DFT results

## aqueous oxidation of the Si-Si bond of SiH(SiH3)2-SiH3 (a cluster model of silicon) by peracetic acid with HF, 3 extra waters included explicitly, relative to the preassociated etchant at 1 M, single-step oxidation path
LC-ωPBE-D3(BJ)/SMD//B3LYP-D4 results
remark: this method missed its lab check
Gibbs energy of the reactant complex relative to the separated reactants (25 °C): 23.5 kJ/mol
Gibbs energy of the transition state relative to the separated reactants (2 Si-O bonds form, Si-Si breaks, O-O breaks and 2 H transfers, 25 °C): 137.1 kJ/mol
Gibbs energy of the product complex relative to the separated reactants (25 °C): -452.4 kJ/mol